Simulation summary

| compound | theory | remark | thermochemical threshold energy at 0 K [eV] |
|---|---|---|---|
| the gas-phase dissociative ionization e⁻ + GaMe2(SiMe3) → GaMe2 + SiMe3⁺ + 2 e⁻ | PBE0-D3(BJ)//ωB97X-D3(BJ) | not checked against measurements | 9.08 |